Q: What does r2SCAN+rVV10 give for MoO2Cl2 adsorbed on a full inhibitor layer of trimethylamine (bound by NMe3 → C3H8N* + ½ H2; 3.3 per nm²), less one molecule per cell, on bare Mo(110) (1.54 nm² cell) (remark: a better pose may have been missed)?
A: The minimum distance between molybdenum atoms of the molecule and surface molybdenum atoms is 2.65 Å, the z(Mo, precursor) − z(top heavy atom, undisturbed layer) is -1.2 Å and the net Bader charge on the adsorbed molecule is -2.24 e.